{"formula": "(100) tetragonal SnCd2SiP4 surface", "sg": "I-4", "case": "thickness t = 5.8 Å", "xc": "HSE", "ionization potential [eV]": 5.04}
{"formula": "HgZn4Te5", "sg": "Imm2", "case": "(100) surface, 4.3 Å film", "xc": "GGA-PBEsol", "ionization potential [eV]": 5.29}
{"formula": "ZnPS3", "case": "neutral S monovacancy (site 2 of 3) in a sheet, 30-atom host supercell", "xc": "HISS", "remark": "doubtful", "ionization potential [eV]": 7.44}
{"formula": "(001) monoclinic MnLiF4 surface", "sg": "P21/c", "case": "thickness t = 13.1 Å", "xc": "r²SCAN", "ionization potential [eV]": 7.01}
{"formula": "(11-20) hexagonal NaIBr2 surface", "sg": "P63/mmc", "case": "thickness t = 11.5 Å", "xc": "r2SCAN+D3(BJ)", "ionization potential [eV]": 6.00}
{"formula": "(11-20) trigonal Li6NCl3 surface", "sg": "P-3m1", "case": "thickness t = 7.2 Å", "xc": "r2SCAN+D3(BJ)", "ionization potential [eV]": 3.61}
{"formula": "(10-10) trigonal SnPb2S2Se surface", "sg": "P-3m1", "case": "thickness t = 10.9 Å", "xc": "LDA", "ionization potential [eV]": 4.97}
{"formula": "(110) monoclinic CuSbS2 surface", "sg": "C2/c", "case": "thickness t = 14.7 Å", "xc": "HSE", "remark": "doubtful: this k-mesh is coarse for a metal", "ionization potential [eV]": 5.13, "measured": "CuSbS2 (phase not stated): ionisation energy 4.98 eV (surface cleaned in vacuo, thermally treated, XPS)"}
{"formula": "(010) α-PbO2-type MgF2 surface", "case": "thickness t = 11.1 Å", "xc": "HSE", "ionization potential [eV]": 10.18}
{"formula": "InSbO3", "case": "two-dimensional (2D) nanosheet", "xc": "r²SCAN", "ionization potential [eV]": 5.78}
{"formula": "(010) monoclinic CdAg2SiS3Se surface", "sg": "Cm", "case": "thickness t = 7.8 Å", "xc": "GGA-PBEsol", "ionization potential [eV]": 6.01}
{"formula": "(110) cubic CrCs2F6 surface", "sg": "Fm-3m", "case": "thickness t = 12.6 Å", "xc": "r²SCAN", "ionization potential [eV]": 6.53}
{"formula": "(100) orthorhombic Zn3Cd2S4Se surface", "sg": "Imm2", "case": "thickness t = 3.9 Å", "xc": "r2SCAN+rVV10", "ionization potential [eV]": 6.14}
{"formula": "In2Ga2Se5Te", "sg": "Cm", "case": "sheet, 2 layers", "xc": "HISS", "remark": "doubtful", "ionization potential [eV]": 6.48}
{"formula": "KNaC2", "sg": "Pnma", "case": "(010) surface, 10.9 Å film", "xc": "HSE", "ionization potential [eV]": 5.42}
{"formula": "(110) monoclinic ZnBaP surface", "sg": "C2/m", "case": "thickness t = 11.7 Å", "xc": "BEEF-vdW", "ionization potential [eV]": 2.96}